Calculated properties

Formula & System & Theory & Remark & Result \\
\hline
amorphous oxide of Ga and Zn in the atomic ratio 1:2 & Zn atom (bonded to 4 O; 3.94 Å from the defect) at interstitial H (charge +1; as a hydroxyl; nearest metals Zn at 2.3 Å, Zn at 2.4 Å, Ga at 2.5 Å, Zn at 2.5 Å and Zn at 2.6 Å) & LAK on r²SCAN geometries & such values missed their lab check; a learned potential made the glass & nuclear quadrupole coupling constant C_Q of ⁶⁷Zn 23.7 MHz \\
AlF adsorbed on Mo(321) & - & detailed balance with unit sticking on optB88-vdW//rev-vdW-DF2 & the same calculation in rev-vdW-DF2 missed its lab check on binding energies & log10(kd/s⁻¹) for desorption at 200 °C -15.3; log10(kd/s⁻¹) for desorption at 300 °C -9.9; log10(kd/s⁻¹) for desorption at 400 °C -6.2 \\
the second transition state in the aqueous cleavage of the Si-H bond of SiH(GeH3)F-H (a cluster model of SiGe) by HF & 3 further explicit waters, etchant at 1 mol/L, associative path; at this point: Si-H breaks and H transfer & ωB97M-V/SMD//B3LYP-D4 & - & WBI of the Si–H bond to the leaving group 0.38; q_IAO(central Si) 1.22 e; leaving-hydrogen IAO charge -0.27 e \\
gas-phase dissociation GeH2(NMe2)2 → GeH(NMe2)2 + H & - & B2GP-PLYP-D3(BJ)//ωB97X-D3(BJ) & not checked against measurements & bond dissociation energy D_0 3.35 eV \\
hydrolytic cleavage of the silicon–carbon bond in SiF3-CH(SiH3)2 (a molecular model for SiC or SiCO) by liquid water & 3 additional explicit water molecules, pure water, associative mechanism & ωB97M-V/SMD//B3LYP-D4 & this method missed its lab check & relative Gibbs energy of the pre-reactive complex (25 °C, separated reactants as zero) 19.4 kJ mol⁻¹; Gibbs energy of the first transition state relative to the separated reactants (2 Si-O bonds form, 25 °C) 63.4 kJ/mol; ΔG(separated reactants → intermediate adduct) at 25 °C 34.6 kJ mol⁻¹; ΔG_TS2 relative to the free reactants (Si-C breaking with H transfer, T = 25 °C) 143.6 kJ mol⁻¹; free energy of the product complex with respect to the isolated reactants at 25 °C -52.2 kJ mol⁻¹ \\
bond-breaking step that turns adsorbed RhHCl2 into adsorbed RhCl2 plus hydrogen adatom on Al/Rh-terminated RhAl(110) & - & harmonic transition-state theory on rev-vdW-DF2 & this method missed its lab check on barriers & log10 of the forward rate constant in s⁻¹ at 200 °C 10.6; log10 of the forward rate constant in s⁻¹ at 300 °C 11.0; log10 of the forward rate constant in s⁻¹ at 400 °C 11.3; log10 kb (s⁻¹ per site, unit coverages) at 300 °C 8.4 \\
α-gallium(III) oxide & phosphorus atom occupying a gallium lattice site, 1 × 10²⁰ neutral defects per cubic centimeter & HSE06 (partly with r²SCAN force constants) + T-matrix and Boltzmann transport & the same calculation in r2SCAN missed its lab check & mean phonon-defect scattering rate at 1.5 THz (mass perturbation only) 0.074 ns⁻¹; mean phonon-defect scattering rate at 2 THz (mass perturbation only) 0.24 ns⁻¹; mean phonon-defect scattering rate at 3 THz (mass perturbation only) 1.4 ns⁻¹; mean phonon-defect scattering rate at 4 THz (mass perturbation only) 7.1 ns⁻¹; mean phonon-defect scattering rate at 6 THz (mass perturbation only) 29 ns⁻¹; mean phonon-defect scattering rate at 8 THz (mass perturbation only) 38 ns⁻¹ \\
equilibrium in water between reactants [Sb(OH)6]⁻ + H2O2 and products [Sb(HO2)(OH)5]⁻ + H2O & ligand, in any protonation state: peroxide & ωB97M-V/C-PCM//B3LYP-D4 with no outer waters & not checked against measurements, and ωB97M-V/SMD's mean absolute error on binding constants is 8.1 log units & log_10 K (25 °C) 0.3 \\
Si0.5Ge0.5(100)-(2×1), with one H on each dimer atom & surface Si atom (bonded to Si and 2 Ge, and to Zr of the adsorbate; 0.1 Å above the adsorbate-free surface's top heavy atom) beside the adsorbed product of the step Si-H* + Zr(NMe2)4 → Si-Zr(NMe2)3* + HNMe2, coverage 0.82 per nm² & HSE06 ΔSCF on r²SCAN+rVV10 geometries & its lab check passed, but had no case like this; one random arrangement of the alloy; the product may have lower forms & Si 2p3/2 binding energy (referenced to the vacuum level of the adsorbate-free surface, calibrated to one measured line) 103.62 eV; Si 2p3/2 core-level shift with respect to the substrate line -0.38 eV \\
amorphous SiO2 surface at a coverage of 4.1 OH per nm² & O atom (in C4H10O2Si; bonded to C and Si; one of 2 alike) of the adsorbed product of the step O-H* + O-Si(OEt)3* → (O)2Si(OEt)2* + EtOH (earlier: Si(OEt)4 binds at O-H and loses OEt as EtOH), surface coverage 0.69 nm⁻² & HSE06 ΔSCF on r²SCAN+rVV10 geometries & not checked against measurements; one small patch, and a learned potential made the glass; the surface is metastable, as it has a lower form; the product may have lower forms & ΔEB(O 1s) relative to O bound to C and Si in gaseous Si(OC₂H₅)₄ 0.55 eV \\
pristine monoclinic ZrO2(-111) & C atom (bonded to O and 2 C) of intact adsorbed hexafluoroacetylacetone (enol), surface coverage 0.75 nm⁻² & PBEsol ΔSCF on r²SCAN+rVV10 geometries & its lab check passed, but had no case like this; at best metastable, as a reacted form is lower & C 1s binding energy (referenced to the vacuum level of the adsorbate-free surface, calibrated to one measured line) 291.86 eV \\
atomic N adlayer on Co(0001) & 0.85 nm² surface supercell & rev-vdW-DF2 & not checked against measurements & mean formation energy per adsorbate at 1.2 per nm², against N2(g) -0.59 eV; mean formation energy per adsorbate at 4.7 per nm², against N2(g) -0.57 eV; mean formation energy per adsorbate at 7.1 per nm², against N2(g) -0.40 eV; mean formation energy per adsorbate at 9.4 per nm², against N2(g) -0.28 eV; mean formation energy per adsorbate at 10.6 per nm², against N2(g) -0.14 eV; mean formation energy per adsorbate at 11.8 per nm², against N2(g) -0.04 eV \\